Task: estimate the HSE06-D3(BJ)//r²SCAN+rVV10 result for the reaction SiH3CH3(g) → SiH2CH3* + H* (dissociative adsorption) at the two atoms of one dimer (bare Si and bare Si) on clean Si(001)-2×1 (2.36 nm² cell) (remark: r2SCAN+rVV10 missed its lab check on barriers).
Answer: activation barrier from the adsorbed state 0.38 eV, apparent barrier referenced to separated reactants -0.35 eV, backward reaction barrier 2.06 eV and ΔE‡_overall, largest rise from any state to a subsequent one 0.38 eV

Q: What does HSE06 on r²SCAN geometries give for an O atom (bonded to 3 In at 2.09 to 2.24 Å) in In$_2$O$_3$ (amorphous) (undefected host, quenched structure no. 3) (remark: such values missed their lab check; a learned potential made the glass; the sign means little, as η is near 1)?
A: The ¹⁷O NMR quadrupolar coupling parameter C_Q is -4.75 MHz.

Q: What does DFT-HSE06 give for LiLaBi$_2$ in P4/nmm (r2SCAN-relaxed structure) (remark: without dispersion, so weakly bound layers or chains may lie too far apart)?
A: The G/A (ballistic) across (001) is 0.0826 ×10¹⁵ S/m², the G/A (ballistic) across (100) is 0.315 ×10¹⁵ S/m², the G/A (ballistic) across (110) is 0.277 ×10¹⁵ S/m², the G/A (ballistic) across (101) is 0.294 ×10¹⁵ S/m² and the G/A (ballistic) across (111) is 0.267 ×10¹⁵ S/m².

Task: estimate the r²SCAN+rVV10 result for the reaction Ru(tmm)(CO)3 → Ru(tmm)(CO)2* + CO* (Ru(tmm)(CO)3 = tricarbonyl(trimethylenemethane)ruthenium) at a full inhibitor layer of trichloro(propyl)silane (bound by Si(nPr)Cl3 → SiC3H7Cl* + 2 Cl*; 1.3 per nm²) on bare Ru(0001) (1.57 nm² cell) (remark: the inhibitors move aside, over an unknown barrier).
Answer: q$_{Bader}$ of the reacting C atom at the transition state 0.74 e

Q: What does RPBE//r²SCAN+rVV10 give for methoxo(methyl)bis(methylcyclopentadienyl)hafnium adsorbed on clean Cu(111) (1.48 nm² surface unit cell) (remark: not checked against measurements)?
A: The energy change on adsorption of the intact molecule (negative if bound) is 0.59 eV.

Q: What does DFT-r2SCAN give for an H atom (neighbours Zn at 1.64 Å (which has 3 O), Zn at 1.80 Å (3 O); nearest O at 2.69 and 2.81 Å) at interstitial H (charge -1; as H on metal; nearest metals Zn at 1.6 Å, Zn at 1.8 Å, Zn at 3.3 Å, Ga at 3.4 Å and Ga at 3.7 Å) in a-InGaZnO$_4$ at a low density of 5.24 g/cm³ (remark: such values missed their lab check, which had only other elements; a learned potential made the glass; usually not the lowest form at this charge; the sign means little, as η is near 1)?
A: The quadrupolar coupling C_Q(²H) is 0.040 MHz and the electric-field-gradient (EFG) asymmetry η is 0.92.

Q: What does HSE06-D3(BJ) on r²SCAN+rVV10 geometries give for a parallel bilayer of CdBr2 on InSe in AbbA AbC stacking (sites lettered from the bottom, anions in capitals, strained to a common lattice) (remark: not checked against measurements; sensitive to the layer spacing, which this method didn't relax)?
A: The E$_{rel}$ vs. AbbA BcA stacking is 100.46 meV per unit cell.

Task: estimate the HSE06 on r²SCAN+rVV10 geometries result for a free-standing HfO$_2$ slab (parent phase: monoclinic P21/c, orientation: (010), cation layers: 6) (2 NH$_3$(ads) per side per cell, cell area 26 Å²) (remark: not checked against measurements; sensitive to the arrangement of H; the k-mesh can miss a band edge).
Answer: mean IE of the two faces 5.25 eV, E$_{ea}$ averaged over the two sides 0.67 eV and theoretical bandgap energy (counting any surface states) 4.58 eV

Task: estimate the rev-vdW-DF2 result for the band of the skeletal bend at CH bonded to two C (the lower in wavenumber of 2 such; one mode per cell) at the reacting site after the step O-H* + SiPh(OMe)3 → O-SiPh(OMe)2* + MeOH on OH-terminated α-cristobalite SiO$_2$(101) with 4.9 single Si-OH groups per nm² (1.6 nm² supercell) (remark: such values missed their lab check in r2SCAN+rVV10; the product may have lower forms).
Answer: band position (harmonic approximation) 612 cm⁻¹

Q: What does DFT-HSE06 give for K in an interstitial position in polar orthorhombic zirconium oxide (remark: this charge state isn't settled)?
A: The minimum K–O interatomic distance in charge state -3 is 2.35 Å.

Task: estimate the B2GP-PLYP-D3(BJ)//ωB97X-D3(BJ) result for gaseous SiFCl (name: chlorofluorosilylene) (remark: not checked against measurements).
Answer: EA (vertical) 0.51 eV and vertical detachment energy of the anion 0.97 eV

Task: estimate the DFT-HSE06 result for wurtzite AlN alloyed with Be and Zr at 8.33% and 8.33% of the cation sites, respectively (relaxed lattice parameters and positions (zero stress), one Al$_{40}$Be$_4$Zr$_4$N$_{48}$ SQS, no configurational averaging).
Answer: κ$_⊥$ (static, perpendicular to c, fixed strain) 8.95 and static dielectric constant parallel to c at constant strain, ε$_∥$^S 13.49